Q: What does ωB97X-D3(BJ) give for gaseous WCl3(OH)⁺ (doublet, cation of: trichloro(hydroxo)tungsten)?
A: The W-Cl distance (center to ligand) is 2.187 Å, the W-O distance is 1.804 Å, the smallest Cl-W-Cl angle is 105 degrees, the largest Cl-W-Cl angle is 114 degrees, the smallest Cl-W-O angle is 105 degrees and the largest Cl-W-O angle is 124 degrees.

Q: What does ωB97X-D3(BJ) give for the vapor-phase conversion of WCl5 and Si2H6 into WHCl4 and SiH3SiH2Cl by exchange of ligands?
A: The W-Cl distance (reacting bond in the first reactant) is 2.30 Å, the W-Cl Mayer bond order (reacting bond in the first reactant) is 1.10, the Hirshfeld charge on the W in the first reactant is 0.51 e, the Si-H distance (reacting bond in the second reactant) is 1.49 Å, the Si-H Mayer bond order (reacting bond in the second reactant) is 0.95 and the Hirshfeld charge on the Si at the reaction site in the second reactant is 0.2 e.

Task: estimate the ωB97X-D3(BJ) result for the transition state for the gas-phase abstraction reaction WOCl4 + CH3 → WOCl3 + CH3Cl (doublet pathway).
Answer: W-Cl distance (breaking bond) 2.28 Å, W-Cl Mayer bond order (breaking bond) 1.07, C-Cl distance (forming bond) 2.58 Å and C-Cl Mayer bond order (forming bond) 0.17

Task: estimate the ωB97X-D3(BJ) result for the vapor-phase conversion of WCl5 and SiH(CH3)3 into WHCl4 and SiCl(CH3)3 by exchange of ligands.
Answer: W-Cl distance (reacting bond in the first reactant) 2.30 Å, W-Cl Mayer bond order (reacting bond in the first reactant) 1.10, Hirshfeld charge on the W in the first reactant 0.51 e, Si-H distance (reacting bond in the second reactant) 1.49 Å, Si-H Mayer bond order (reacting bond in the second reactant) 0.94 and Hirshfeld charge on the Si in the second reactant 0.36 e

Q: What does ωB97X-D3(BJ) give for gaseous WCl4⁻ (quartet, anion of: tungsten tetrachloride)?
A: The W-Cl distance (center to ligand) is 2.343 Å, the smallest Cl-W-Cl angle is 90 degrees and the largest Cl-W-Cl angle is 122 degrees.

Q: What does ωB97X-D3(BJ) give for the gas-phase association complex of WCl5 and cyclo-(OSiH2OSiH2) preceding formation of W(OSiH2OSiH2Cl)Cl4 (doublet; second reactant: a molecular model of a siloxane ring of two Si; surface modeled: silica)?
A: The W-Cl distance (bond that the reaction breaks) is 2.33 Å, the W-Cl Mayer bond order (bond that the reaction breaks) is 0.97, the Si-O distance (bond that the reaction breaks) is 1.72 Å, the Si-O Mayer bond order (bond that the reaction breaks) is 0.80, the W-O distance (bond that the reaction forms) is 2.10 Å and the W-O Mayer bond order (bond that the reaction forms) is 0.41.

Task: estimate the ωB97X-D3(BJ) result for the gas-phase encounter complex of WCl5 and Si(OCH3)(OSiH3)3 leading to W(CH3O)Cl4 and SiCl(OSiH3)3 (doublet; second reactant: a molecular model of a methoxy group; surface modeled: silica).
Answer: W-Cl distance (bond that the reaction breaks) 2.34 Å, W-Cl Mayer bond order (bond that the reaction breaks) 0.94, Si-O distance (bond that the reaction breaks) 1.70 Å, Si-O Mayer bond order (bond that the reaction breaks) 0.91, W-O distance (bond that the reaction forms) 2.21 Å and W-O Mayer bond order (bond that the reaction forms) 0.32

Task: estimate the ωB97X-D3(BJ) result for the product complex (PC) for the abstraction WCl5(g) + CH3(g) → WCl4(g) + CH3Cl(g) (in the S = 1 spin state).
Answer: W-Cl distance (bond that the reaction breaks) 2.62 Å, W-Cl Mayer bond order (bond that the reaction breaks) 0.37, C-Cl distance (bond that the reaction forms) 1.78 Å and C-Cl Mayer bond order (bond that the reaction forms) 0.92

Q: What does ωB97X-D3(BJ) give for the exit-channel complex of the gas-phase WOCl4 + Al(C2H5)3 → WO(C2H5)Cl3 + Al(C2H5)2Cl ligand exchange (spin multiplicity 1)?
A: The W-Cl distance (bond that the reaction breaks) is 2.66 Å, the W-Cl Mayer bond order (bond that the reaction breaks) is 0.45, the Al-C distance (bond that the reaction breaks) is 3.51 Å, the Al-C Mayer bond order (bond that the reaction breaks) is 0.00, the W-C distance (bond that the reaction forms) is 2.12 Å and the W-C Mayer bond order (bond that the reaction forms) is 1.09.

Q: What does ωB97X-V give for the saddle point for the gas-phase WCl6 + Zn(C2H5)2 → W(C2H5)Cl5 + Zn(C2H5)Cl ligand-exchange reaction (on the singlet potential energy surface)?
A: The W-Cl distance (breaking bond) is 2.45 Å, the W-Cl Mayer bond order (breaking bond) is 0.79, the Zn-C distance (breaking bond) is 2.05 Å, the Zn-C Mayer bond order (breaking bond) is 0.69, the W-C distance (forming bond) is 3.31 Å and the W-C Mayer bond order (forming bond) is 0.33.

Task: estimate the ωB97X-D3(BJ) result for the gas-phase protolysis WCl6 + HI → WCl5I + HCl.
Answer: W-Cl distance (reacting bond in the first reactant) 2.27 Å, W-Cl Mayer bond order (reacting bond in the first reactant) 1.17, Hirshfeld charge on the W in the first reactant 0.57 e, H-I distance (reacting bond in the second reactant) 1.61 Å and H-I Mayer bond order (reacting bond in the second reactant) 0.99

Task: estimate the ωB97X-D3(BJ) result for the prereaction complex for gas-phase formation of W(CH3O)Cl4 and HCl from WCl5 and CH3OH by protonolysis (total electron spin 1/2).
Answer: W-Cl distance (bond that the reaction breaks) 2.33 Å, W-Cl Mayer bond order (bond that the reaction breaks) 1.01, H-O distance (bond that the reaction breaks) 0.97 Å, H-O Mayer bond order (bond that the reaction breaks) 0.92, W-O distance (bond that the reaction forms) 2.21 Å and W-O Mayer bond order (bond that the reaction forms) 0.39

Q: What does ωB97X-D3(BJ) give for gaseous WCl2Br2⁺ (doublet, cation of: dibromodichlorotungsten)?
A: The W-Cl distance (center to ligand) is 2.178 Å, the W-Br distance (center to ligand) is 2.313 Å, the Br-W-Br angle is 111 degrees, the Br-W-Cl angle is 107 degrees and the Cl-W-Cl angle is 117 degrees.

Task: estimate the ωB97X-D3(BJ) result for gaseous WClBr⁻ (sextet, anion of: bromochlorotungsten) (remark: a ground state's spin is unsure; the ion may have a lower form).
Answer: W-Cl distance 2.416 Å, W-Br distance 2.557 Å and Br-W-Cl angle 180 degrees

Q: What does ωB97X-D3(BJ) give for the proton-transfer transition state of the gas-phase ligand exchange WCl5 + HN(CH3)2 → W(N(CH3)2)Cl4 + HCl (doublet pathway)?
A: The W-Cl distance (breaking bond) is 2.70 Å, the W-Cl Mayer bond order (breaking bond) is 0.42, the H-N distance (breaking bond) is 1.56 Å, the H-N Mayer bond order (breaking bond) is 0.18, the W-N distance (forming bond) is 2.00 Å and the W-N Mayer bond order (forming bond) is 0.96.

Task: estimate the PBE0-D3(BJ) result for gaseous WCl(NH2)5.
Answer: W-Cl distance (centre to ligand) 2.412 Å, shortest W-N distance (centre to ligand) 1.966 Å, longest W-N distance (centre to ligand) 1.986 Å, intrinsic atomic orbital charge on the central W 1.71 e and Bader charge on the central W 2.83 e

Task: estimate the ωB97X-D3(BJ) result for the reactant complex of the gas-phase protolysis WOCl4 + (CH3)3CNH2 → WO((CH3)3CNH)Cl3 + HCl (singlet).
Answer: W-Cl distance (bond that the reaction breaks) 2.32 Å, W-Cl Mayer bond order (bond that the reaction breaks) 1.03, H-N distance (bond that the reaction breaks) 1.02 Å, H-N Mayer bond order (bond that the reaction breaks) 0.96, W-N distance (bond that the reaction forms) 2.44 Å and W-N Mayer bond order (bond that the reaction forms) 0.30

Task: estimate the ωB97X-D3(BJ) result for the gas-phase reaction WCl5 + Si(OH)(NH2)3 → W(OSi(NH2)3)Cl4 + HCl (second reactant: a molecular model of a silanol on nitride; surface modeled: silicon nitride).
Answer: W-Cl distance (reacting bond in the first reactant) 2.30 Å, W-Cl Mayer bond order (reacting bond in the first reactant) 1.10, Hirshfeld charge on the W in the first reactant 0.51 e, H-O distance (reacting bond in the second reactant) 0.96 Å and H-O Mayer bond order (reacting bond in the second reactant) 0.94

Q: What does ωB97X-V give for the saddle point for the gas-phase WOCl4 + AlH3 → WH(O)Cl3 + AlH2Cl ligand-exchange reaction (S = 0 pathway, step 2 of 2)?
A: The W-Cl distance (bond that the reaction breaks) is 2.61 Å, the W-Cl Mayer bond order (bond that the reaction breaks) is 0.45, the Al-H distance (bond that the reaction breaks) is 1.92 Å, the Al-H Mayer bond order (bond that the reaction breaks) is 0.23, the W-H distance (bond that the reaction forms) is 1.76 Å and the W-H Mayer bond order (bond that the reaction forms) is 0.67.

Q: What does ωB97X-D3(BJ) give for the gas-phase ligand exchange WOCl4 + Zn(C2H5)2 → WO(C2H5)Cl3 + Zn(C2H5)Cl?
A: The W-Cl distance (reacting bond in the first reactant) is 2.28 Å, the W-Cl Mayer bond order (reacting bond in the first reactant) is 1.10, the Hirshfeld charge on the W in the first reactant is 0.69 e, the Zn-C distance (reacting bond in the second reactant) is 1.96 Å, the Zn-C Mayer bond order (reacting bond in the second reactant) is 0.97 and the Hirshfeld charge on the Zn in the second reactant is 0.48 e.

Q: What does ωB97X-D3(BJ) give for the gas-phase reaction WCl5 + Si(CH3)(OSiH3)3 → W(CH3)Cl4 + SiCl(OSiH3)3 (second reactant: a molecular model of a methyl; surface modeled: a low-k organosilicate)?
A: The W-Cl distance (reacting bond in the first reactant) is 2.30 Å, the W-Cl Mayer bond order (reacting bond in the first reactant) is 1.10, the Hirshfeld charge on the W in the first reactant is 0.51 e, the Si-C distance (reacting bond in the second reactant) is 1.84 Å, the Si-C Mayer bond order (reacting bond in the second reactant) is 1.22 and the Hirshfeld charge on the Si at the reaction site in the second reactant is 0.57 e.

Q: What does ωB97X-D3(BJ) give for the vapor-phase conversion of WOCl4 and AlH3 into WH(O)Cl3 and AlH2Cl by exchange of ligands?
A: The W-Cl distance (reacting bond in the first reactant) is 2.28 Å, the W-Cl Mayer bond order (reacting bond in the first reactant) is 1.10, the Hirshfeld charge on the W in the first reactant is 0.69 e, the Al-H distance (reacting bond in the second reactant) is 1.59 Å, the Al-H Mayer bond order (reacting bond in the second reactant) is 0.95 and the Hirshfeld charge on the Al in the second reactant is 0.49 e.

Q: What does ωB97X-D3(BJ) give for a reaction intermediate of WOCl4 + Al(CH3)3 → WO(CH3)Cl3 + Al(CH3)2Cl (ligand exchange, gas phase) (singlet state, old and new bonds both present)?
A: The W-Cl distance (bond that the reaction breaks) is 2.47 Å, the W-Cl Mayer bond order (bond that the reaction breaks) is 0.62, the Al-C distance (bond that the reaction breaks) is 2.06 Å, the Al-C Mayer bond order (bond that the reaction breaks) is 0.65, the W-C distance (bond that the reaction forms) is 2.52 Å and the W-C Mayer bond order (bond that the reaction forms) is 0.47.

Task: estimate the PBE0-D3(BJ) result for gaseous WCl3(NH2)3.
Answer: W-Cl distance (centre to ligand) 2.350 Å, W-N distance (centre to ligand) 1.935 Å, intrinsic atomic orbital charge on the central W 1.57 e and Bader charge on the central W 2.75 e

Task: estimate the ωB97X-D3(BJ) result for the reactant complex of the gas-phase ligand exchange WO2Cl2 + BH3 → WH(O)2Cl + BH2Cl (singlet).
Answer: W-Cl distance (bond that the reaction breaks) 2.28 Å, W-Cl Mayer bond order (bond that the reaction breaks) 1.12, B-H distance (bond that the reaction breaks) 1.39 Å, B-H Mayer bond order (bond that the reaction breaks) 0.42, W-H distance (bond that the reaction forms) 1.84 Å and W-H Mayer bond order (bond that the reaction forms) 0.52

Q: What does ωB97X-D3(BJ) give for the saddle point for the gas-phase WOCl4 + Al(C2H5)3 → WO(C2H5)Cl3 + Al(C2H5)2Cl ligand-exchange reaction (on the singlet potential energy surface)?
A: The W-Cl distance (breaking bond) is 2.78 Å, the W-Cl Mayer bond order (breaking bond) is 0.33, the Al-C distance (breaking bond) is 2.63 Å, the Al-C Mayer bond order (breaking bond) is 0.11, the W-C distance (forming bond) is 2.25 Å and the W-C Mayer bond order (forming bond) is 0.86.

Task: estimate the ωB97X-D3(BJ) result for gaseous WClBr⁺ (quartet, cation of: bromochlorotungsten).
Answer: W-Cl distance 2.174 Å, W-Br distance 2.306 Å and Br-W-Cl angle 145 degrees

Q: What does ωB97X-D3(BJ) give for the reactant complex of the gas-phase protolysis WOCl4 + (CH3)2NNH2 → WO(CH3N(CH3)NH)Cl3 + HCl (spin multiplicity 1)?
A: The W-Cl distance (bond that the reaction breaks) is 2.31 Å, the W-Cl Mayer bond order (bond that the reaction breaks) is 1.06, the H-N distance (bond that the reaction breaks) is 1.02 Å, the H-N Mayer bond order (bond that the reaction breaks) is 0.96, the W-N distance (bond that the reaction forms) is 2.44 Å and the W-N Mayer bond order (bond that the reaction forms) is 0.31.

Q: What does ωB97X-D3(BJ) give for the WCl5···Si(OH)(NH2)3 reactant complex leading to W(OSi(NH2)3)Cl4 and HCl in the gas phase (doublet; second reactant: a molecular model of a silanol on nitride; surface modeled: silicon nitride)?
A: The W-Cl distance (bond that the reaction breaks) is 2.35 Å, the W-Cl Mayer bond order (bond that the reaction breaks) is 0.98, the H-O distance (bond that the reaction breaks) is 0.97 Å, the H-O Mayer bond order (bond that the reaction breaks) is 0.91, the W-O distance (bond that the reaction forms) is 3.89 Å and the W-O Mayer bond order (bond that the reaction forms) is 0.00.